First-principles data

| crystal | symmetry | system | theory | remark | result |
|---|---|---|---|---|---|
| MgNiO2 | R-3m, No. 166 | temperature: 300, mass of: Mg, mass: 58.7 | Boltzmann equation in r²SCAN+U, with Mg's mass set to 58.7 | without scattering by spins | lattice thermal conductivity along b at 300 K by the Boltzmann equation in r2SCAN+U, with one element's mass changed 25.19 W/(m K); lattice thermal conductivity along c at 300 K by the Boltzmann equation in r2SCAN+U, with one element's mass changed 26.49 W/(m K) |
| KAlV3O8 | Cm, No. 8 | temperature: 300, mass of: K, mass: 85.5 | Boltzmann equation in r²SCAN+U, with K's mass set to 85.5 | without scattering by spins | lattice thermal conductivity along b at 300 K by the Boltzmann equation in r2SCAN+U, with one element's mass changed 9.78 W/(m K); lattice thermal conductivity along c at 300 K by the Boltzmann equation in r2SCAN+U, with one element's mass changed 3.43 W/(m K) |
| CdNiPtO4 | P4122, No. 91 | temperature: 300, grain: 50, mass of: Pt, mass: 58.7 | Boltzmann equation in r²SCAN+U, with Pt's mass set to 58.7 | without scattering by spins | lattice thermal conductivity along b at 300 K by the Boltzmann equation in r2SCAN+U, with one element's mass changed 11.81 W/(m K); lattice thermal conductivity along c at 300 K by the Boltzmann equation in r2SCAN+U, with one element's mass changed 13.56 W/(m K); mean lattice thermal conductivity in grains of 50 nm at 300 K by the Boltzmann equation in r2SCAN+U, with one element's mass changed 4.22 W/(m K) |
| nickel orthosilicate spinel | - | temperature: 300, mass of: Ni, mass: 24.3 | Boltzmann equation in r²SCAN+U, with Ni's mass set to 24.3 | without scattering by spins | lattice thermal conductivity along b at 300 K by the Boltzmann equation in r2SCAN+U, with one element's mass changed 38.05 W/(m K); lattice thermal conductivity along c at 300 K by the Boltzmann equation in r2SCAN+U, with one element's mass changed 38.05 W/(m K) |